* ScCo4Sn2Ge4 in I-42m, (001) surface, 12.4 Å film: r²SCAN+rVV10 work function φ 5.00 eV
* Pb3SSeTe in P21/m, (110) surface, 7.7 Å film: PBEsol calculated E$_{g}$ 0.99 eV